Calculated properties

Compound  Case  Theory  Remark  Transition-state destabilisation relative to the clean surface, both energies referenced to the gas (positive = less stable) [eV]
decomposition of adsorbed Rh(CH2CHCH2)(CO)2 to adsorbed Rh(CO)2 and adsorbed CH2CHCH2 on Rh(211) with 11.2 preadsorbed H atoms per nm²  1.07 nm² cell  rev-vdW-DF2  this method missed its lab check on clean surfaces' barriers; it binds differently on the clean surface; the clean surface's value is doubtful  1.35